First-principles data

We ran PBEsol+D3(BJ) on the (010) Ag2SnTe3 surface (Fdd2) (slab thickness = 13.5 Å) and found that its E_vac − E_VBM is 4.91 eV.